Compound & Symmetry & System & Method & Remark & Carbon-13 contact hyperfine coupling [MHz] & ¹³C anisotropic hyperfine parameter b (A∥ = a + 2b) [MHz] \\
\hline
4H-SiC & P63mc & B on C's site next to a vacancy of C, 4H polytype, charge 0, spin 1/2, on the quasi-cubic site of C and the quasi-cubic site of C, about C1 symmetry, nucleus: C with 4 Si at 1.85 to 1.89 Å, 1.85 Å from the atom with the most spin & r2SCAN on HSE06 geometries & in a test radical the isotropic part was over 25% off the all-electron value & 29.4 & 3.63 \\
cubic diamond (carbon) & - & vacancy–H defect pair ($\mathrm{V_{C}}$–$\mathrm{H_{i}}$), charge -2, spin 1/2, about Cs symmetry, nucleus: C with 4 C at 1.54 to 1.56 Å, 2.45 Å from the atom with the most spin, mean of 2 alike & r2SCAN on HSE06 geometries & in a test radical the isotropic part was over 25% off the all-electron value & 27.6 & 3.31 \\